r2SCAN gives a Ru atom occupying a Co lattice site (Ru_Co) (site 1 of 2) in Al2 Co2 Ir1 Mn2 Pt1 in P-4m2 (1 in 8) an energy of substitution of -0.05 eV. HSE06 gives a neutral Ni-site vacancy (V_Ni) (11-fold site) in Ni3 Sc2 Sn2 in R3m (28-atom cell, from the pure elements) (remark: doubtful: it includes the strain energy of another functional's geometry) a formation energy E_f of 0.81 eV. r2SCAN predicts that a Ga atom occupying a Se lattice site (Ga_Se) in Ag₂SeO₃ (silver selenite) in P2₁/c (1 in 8) has an energy of substitution of -0.54 eV. r2SCAN predicts that an Al atom occupying a Mn lattice site (Al_Mn) in MnSe (manganese(II) selenide) in I-4m2 (1 in 16) has a length of lattice vector a of 4.140 Å, a unit-cell edge length c of 5.762 Å, an average bond length at the dopant site (4 nearest neighbors) of 2.414 Å and a relative change in volume per atom of -0.981 %. vdW-DF2 predicts that MgPt4Pd4 in I4/mmm has an average DOS within approximately ±0.4 eV of the Fermi level of 1.204 states/eV per atom. r2SCAN predicts that Rb substituting for K in K2HfTaO6 in Fm-3m (1 in 8) has an energy of substitution of 0.36 eV. r2SCAN predicts that a neutral Ni-on-Pt antisite in YPt2Ni3 in P6/mmm (36-atom cell, from the pure elements) (remark: doubtful) has a formation energy E_f of 0.84 eV. HSE06 predicts that O3 V1 Zn1 (100) in Pnma (5.1 Å film) has a magnetic moment of 0.20 Bohr magnetons per atom. PBEsol predicts that Fe2 Mn5 (100) in C2/c (10.7 Å film) (remark: doubtful) has an average DOS within approximately ±0.2 eV of the Fermi level of 1.096 states/eV per atom, a spin polarization near the Fermi level of -9.32 % and a largest atomic spin magnetic moment of 3.128 μ_B. PBEsol+D3 predicts that F2 H3 K5 (110) in C2/m (14.6 Å film) has an ionization potential of 3.22 eV. r2SCAN gives C6 Nb1 Ti5 (010) in C2/m (9.2 Å film) an average DOS within approximately ±0.2 eV of the Fermi level of 0.362 states/eV per atom. r2SCAN predicts that Al4 Co3 Pt1 in Im-3m has a density ρ of 8.114 g/cm3, a mean nearest-neighbor separation of 2.517 Å, a length of lattice vector a of 5.813 Å, a mean interatomic distance between cobalt and its 8 nearest neighbouring atoms of 2.517 Å and a mean interatomic distance between platinum and its 8 nearest neighbouring atoms of 2.517 Å. MS-B86bl predicts that Cd1 S2 Zn1 (100) in P-4m2 (17.7 Å film) (remark: doubtful: it includes the strain energy of another functional's geometry) has a surface energy γ of 0.30 J/m^2. WC gives a slab model of the (110) surface of Cu1 Mg1 Pd2 (about 11 Å thick, with Mn for the outermost Cu) (remark: doubtful) a spin polarization near the Fermi level of -15.98 %. LDA predicts that a neutral Zn-site vacancy (V_Zn) in Rh1 Y6 Zn1 in C2/m (32-atom cell) has an average DOS within approximately ±0.4 eV of the Fermi level of 1.309 states/eV per atom. PET-OMat-S (machine-learned potential) predicts that ScTiPd2 in P4/mmm has an elastic tensor component C44 of 43.36 GPa, a ν_VRH of 0.382, an aggregate compressional wave velocity VP of 4.690 km/s, a polycrystalline transverse sound velocity of 2.049 km/s and a θD from elastic constants of 266.7 K. HSE06 gives a (110) film of LaNi3Zn2 (about 12 Å thick (on the ordered crystal's own axes), with Cu for the outermost Ni) a work function Φ of 3.42 eV. rVV10 predicts that a two-dimensional crystal of Ga1 I4 Y1 in C2/m (2 layers) (remark: doubtful: the result may have an error that comes from the set-up or the analysis) has a me* of 0.63 m0. WC gives the neutral Bi self-interstitial (Biᵢ) in Bi1 Cu1 Mo2 O8 in P1 (36-atom cell, from the pure elements) (remark: doubtful: it includes the strain energy of another functional's geometry) a formation energy E_f of 2.00 eV. BEEF-vdW gives a sheet of VSn3SSe7 in Cm (2 layers) an average DOS within approximately ±0.2 eV of the Fermi level of 0.299 states/eV per atom, a spin polarization near the Fermi level of 49.90 % and a largest atomic spin magnetic moment of 0.980 μ_B. BEEF-vdW predicts that a slab model of the (110) surface of Pd1 Sn1 (about 10 Å thick) has a work function Φ of 4.57 eV. PBEsol gives Cd4 Gd3 La1 Pd8 in Pm-3m a cell volume per atom of 19.3 A^3/atom. PBEsol gives a neutral Mg-site vacancy (V_Mg) (site 2 of 4) in Mg3 Pd1 in P6₃cm (24-atom cell) an average DOS within approximately ±0.4 eV of the Fermi level of 0.439 states/eV per atom. r2SCAN predicts that Al1 Ga1 In1 Sb3 in Pm has a length of lattice vector a of 7.701 Å, a cell parameter along the b axis of 4.446 Å and a unit-cell edge length c of 10.90 Å. PET-MAD-S 1.6 (machine-learned potential) gives the (110) surface of CaTiF6 in Fm-3m (11.6 Å film) a surface energy γ of 0.57 J/m^2. HSE06 predicts that Rh8 Ti1 (110) in I4/mmm (17.1 Å film) (remark: doubtful: it includes the strain energy of another functional's geometry) has a surface energy γ of 2.37 J/m^2. mBEEF predicts that Mg1 Pb4 S4 Se1 (100) in Imm2 (6.1 Å film) has a work function Φ of 4.31 eV. vdW-DF2 gives a S atom occupying an O lattice site (S_O) (next to 2 Ir and 1 Mg) in Ir1 Mg1 O4 in Pnc2 (1 in 16) an average DOS within approximately ±0.4 eV of the Fermi level of 0.655 states/eV per atom. r2SCAN+SOC gives a Ta atom occupying a Ti lattice site (Ta_Ti) in ε-dititanium nitride (1 in 16) an average DOS within approximately ±0.4 eV of the Fermi level of 0.459 states/eV per atom. r2SCAN+SOC gives the (101) surface of CrAl4 in I4/m (12.1 Å film) a magnetic moment of 0.46 Bohr magnetons per atom. HISS predicts that Hg1 Mg1 S2 (010) in Cm (7.6 Å film) (remark: doubtful: it includes the strain energy of another functional's geometry) has a surface energy γ of 0.34 J/m^2. r2SCAN+SOC predicts that a Cd atom occupying an Ag lattice site (Cd_Ag) in Ag2 Mo1 Pd9 in P4/mmm (1 in 4) has an average DOS within approximately ±0.4 eV of the Fermi level of 0.885 states/eV per atom.